crystal & symmetry & system & theory & remark & harmonic vibrational wavenumber [cm-1] \\
\hline
wurtzite GaN & P63mc & B on Ga's site next to Mn on Ga's site, charge +1, C1 symmetry, local vibrational mode: the 3rd highest of 10 & HSE06 at r2SCAN's lattice & may lie within the host's longitudinal optical band & 771 \\